First-principles data

Q: What does r²SCAN+U+rVV10 give for cesium potassium vanadium chloride (CsKVCl6) [Cm, #8]?
A: The computed band gap is 0.9 eV.

Q: What does hybrid DFT (HSE06) give for barium gallium tin selenide (BaGa2SnSe6) [C2/c, #15]?
A: The computed band gap is 1.5 eV.
Measurements on BaGa2SnSe6 (trigonal, R3) find a band gap of 1.95 eV.

Task: estimate the DFT (r2SCAN) result for Cs4U3Mo3O20 [P1].
Answer: computed band gap 2.4 eV

Task: estimate the hybrid DFT (HSE06) result for C8H9Cl2NO4 [P-1].
Answer: computed band gap 2.3 eV

Task: estimate the DFT (r2SCAN) result for bismuth indium oxide (BiInO4) [Cmmm, #65].
Answer: computed band gap 0.0 eV

Q: What does hybrid DFT (HSE06) give for Cs3Rb4AgF8 [C2/m]?
A: The computed band gap is 4.9 eV.

Task: estimate the DFT (r2SCAN) result for Ti4Nb3Sn [P4/mmm].
Answer: computed band gap 0.0 eV

Task: estimate the hybrid DFT (HSE06) result for lithium iron plutonium oxide (Li2FePuO6) [R3, #146].
Answer: computed band gap 2.3 eV